FrAl(NH2)4 (P4/n) / r²SCAN+rVV10 shifted to the HSE06 gap / lowest photon energy with direct absorption coefficient α_dir ≥ 1 μm⁻¹ 5.09 eV / theoretical absorption edge offset above Eg 0.47 eV / lowest photon energy with direct absorption coefficient α_dir ≥ 10 μm⁻¹ 6.15 eV / optical absorption coefficient for vertical transitions at a wavelength of 589 nm 0.00 per μm / η_max of an ideal 0.5 μm thick solar cell (direct transitions only) 0.0 %
CoRuP2 (P21/m) / r2SCAN (remark: metallic, and in good metals electrons carry most of the heat) / K/G 1.93 / longitudinal wave velocity 6.92 km/s / transverse wave speed cT 3.83 km/s / mean sound speed 4.27 km/s / T_Debye 547 K / minimum phonon thermal conductivity 1.5 W/m-K